Computed values

AcMgSnBr in R-3m, No. 166 by r2SCAN+rVV10 → mean atomic volume 32.6 Å³/atom
Sr₃YMg₄ in P4/mmm, No. 123 by r2SCAN → C11 34.3 GPa, C12 20.3 GPa, C13 19.6 GPa, C33 33.5 GPa, C44 24.0 GPa, C66 26.4 GPa
Cd₄Te₃Se in R3m, No. 160 by r2SCAN+rVV10 → mh (∥ ab) 0.48 m₀, hole effective mass along c 3.6 m₀
BaRuO₄ in P2₁/c, No. 14 by r2SCAN → B0 49 GPa
Y₂Ru₃Ga in P6₃/mmc, No. 194 by r2SCAN → ⟨V_Bader⟩(Y) 14.8 Å3, ⟨V_Bader⟩(Ru) 20.7 Å3, ⟨V_Bader⟩(Ga) 16.2 Å3
Hf₂Zn₃Ga in Fmmm, No. 69 by r2SCAN → mean atomic volume 16.5 Å³/atom
Rb₃CeAc₂S₆ in C2/m, No. 12 by r2SCAN+rVV10 → Ac 5f PDOS per atom integrated over occupied states 0.4, centroid of the occupied Ac 5f PDOS (E_VBM = 0) -2.68 eV, S 3p PDOS per atom integrated over occupied states 4.9, centroid of the occupied S 3p PDOS (E_VBM = 0) -2.82 eV
Nb₂W₃ in I4/mmm, No. 139 by r2SCAN → ρλ along the worst axis 10.8 ×10⁻¹⁶ Ω m²